Calculated properties

Q: What does GGA-PBEsol give for Al lattice sites left vacant at random in hexagonal Sc$_{2}$Al [No. 194] (5.9 defects per 100 lattice sites, i.e. 18% of the Al sublattice) (remark: many defects may have changed form on relaxing)?
A: The density is 3.07 g cm⁻³ and the (V − V$_{perfect}$)/V$_{perfect}$ at equal number of lattice sites (uncertainty ≥ 0.5 pp) is -2.3 %.

Q: What does RPBE give for an adsorbed Ta monomer on compressively strained Pt(111) (3%, biaxial) (remark: the same calculation in r2SCAN+rVV10 missed its lab check on metal adatoms)?
A: The ΔE$_{ads}$ from the free atom (negative = exothermic) is -7.089 eV.

Task: estimate the DD-PBE0 on HSE06 geometries result for a nearest-neighbor $\mathrm{Ga_{Ge}}$–$\mathrm{N_{Ge}}$ pair in diamond-cubic Ge [No. 227] (at the measured lattice, charge -1, spin 1/2, about C3v symmetry, nucleus: Ge with 4 Ge at 2.45 to 2.46 Å, 9.67 Å from the atom with the most spin, mean of 3 alike) (remark: the cell is far too small for this state; sensitive to the k-mesh).
Answer: Voronoi spin population of the atom 0.005 electrons

Q: What does HSE give for the $\mathrm{Al_{As}}$ defect in zincblende AlAs [No. 216] (N↑ − N↓ equivalent to 1 μB at q = -1 and 0 μB at q = -2)?
A: The total mass-weighted distortion ΔQ (-1/-2) is 2.62 amu^½ Å and the peak atomic displacement for the -1/-2 charge-state pair is 0.15 angstrom.

Task: estimate the LC-ωPBE-D3(BJ)/SMD//B3LYP-D4 result for the reaction of HF with In(OH)$_{2}$(H$_{2}$O)–OIn(OH)$_{2}$(H$_{2}$O) (model compound for In$_{2}$O$_{3}$) that cleaves the In–O linkage in aqueous solution (3 additional explicit water molecules, 1 M etchant, pathway in which the metal first binds the incoming group) (remark: this method missed its lab check; includes the metal's uptake of water; the metal may hold too few waters; forms with a further bridge, which can be much lower, were left out).
Answer: relative Gibbs energy of the pre-reactive complex (25 °C, separated reactants as zero) -67.8 kJ/mol, Gibbs free energy of the first transition state (In-F bond formation) relative to the separated reactants at 25 °C -30.8 kJ/mol, relative free energy of TS2 at 25 °C (In-O cleavage, separated reactants taken as zero) -45.6 kJ/mol and relative free energy of the product complex (PC) at 25 °C, with the sum of the isolated reactants set to zero -53.1 kJ/mol

Task: estimate the ωB97M-V/SMD//B3LYP-D4 with no outer waters result for the aqueous species Zr(C$_{4}$H$_{4}$O$_{5}$)(H$_{2}$O)$_{5}$²⁺ (distorted capped trigonal prismatic, singlet, ligand bound by 1 alcohol O and 1 carboxyl O, protonated at carboxyl O; ligand, in any protonation state: L-malate).
Answer: E$_{HOMO}$ -10.214 eV, lowest virtual orbital energy ε$_{L}$ (possibly a diffuse state) 0.390 eV, ΔE$_{solv}$ (continuum model) -996.5 kJ/mol and magnitude of the dipole moment with the center of mass as origin 23.97 D

Q: What does RPBE//rev-vdW-DF2 give for AlH(CH$_{3}$)$_{2}$(ads) → Al(CH$_{3}$)$_{2}$(ads) + H(ads) on iPr-dad-precovered (1.2 nm⁻²) Al/Ni-terminated NiAl(110) (1.64 nm² cell, iPr-dad: 1,4-diisopropyl-1,4-diazabutadiene) (remark: this method puts whole depositions too far uphill)?
A: The energy change of the surface reaction, each species adsorbed on its own is -0.06 eV.

Q: What does LAK on r2SCAN geometries give for a Ga atom (bonded to 5 O; to 4 O without the defect; 2.72 Å from the defect) at interstitial H (charge -1; as a hydroxyl; nearest metals Ga at 2.3 Å, Ga at 2.4 Å, Ga at 2.6 Å, Ga at 2.7 Å and Zn at 3.1 Å) in a-GaZnO (Ga:Zn = 5:1) (remark: such values missed their lab check; a learned potential made the glass; metals trap two of the electrons)?
A: The C_Q (e²qQ/h) of ⁷¹Ga is -14.1 MHz.